DFT results

According to HSE06, the P_Si–H complex near the Si(001)/HfSiO4 interface (3.2 Å deep in Si, interface 1, top HfSiO4/Si(001) interface) (remark: one site in one model; not checked against measurements) has a binding energy (positive if bound) relative to interstitial H 7.9 Å into the Si (Fermi level at the CBM of Si) of 1.34 eV.